Computed values

Fr2AgAu5S4 in P-1 by DFT-PBEsol => V/N 29.6 Å^3/atom
ordered Hf0.25Zr0.75O2 in Pm by AM05 => harmonic mean of the directional hole effective masses 1.156 m0
Sr2Br3Cl in P-4m2 by DFT (LDA) => calculated energy band gap 4.15 eV
CsRbLiRhBr6 in P3m1 by DFT-r2SCAN => calculated energy band gap 1.77 eV
CuAlGaS3Br in Cm, +4.5% shear strain between [001] and [010] by DFT-r2SCAN (remark: without LO-TO splitting) => highest Γ-point phonon frequency 456 cm-1
PtCo2FeN in P4/mmm by r2SCAN+rVV10 => ΔH_f -0.18 eV/atom
InGaPAs in P3m1 by DFT-HSE06 => calculated minimum vertical band gap 1.107 eV
Pt3Pd3GeSi2 in P-6 by DFT-HSE06 => average DOS within approximately ±0.2 eV of the Fermi level 0.148 states/eV per atom
CaRu2Ge2 in I4/mmm by DFT-PBEsol => ΔH_f -0.51 eV/atom
PtBaAs2O8 in C2/m by SevenNet-l3i5+D3(BJ) (machine-learned potential) => ΔH_f -1.42 eV/atom
ordered SnSe0.25Te0.75 in R-3m, fixed Pb4SeTe3 cell by DFT-r2SCAN => nearest-neighbor distance averaged over all atoms 3.206 Å, average nearest-neighbor distance at the 6-coordinate Sn site 3.223 Å
YKFr2Cl6 in Fm-3m by MS1 => electron effective mass 0.41 m0
Al4GaN2P3 in I-4m2 by SG4 => V/N 15.5 Å^3/atom
Mg4RhAg in P4/mmm by SCAN+rVV10 => average DOS within approximately ±0.2 eV of the Fermi level 0.262 states/eV per atom
InMg3Ge8 in R-3m by MACE-MPA-0 (machine-learned potential) => elastic stiffness c44 12.95 GPa, ν (Hill average) 0.341, polycrystalline longitudinal sound velocity 3.765 km s⁻¹, shear sound speed (polycrystalline) 1.850 km s⁻¹, θ_D^el 221.0 K
NiRh2LaB in P4/mmm by DFT-PBEsol => V/N 14.5 Å^3/atom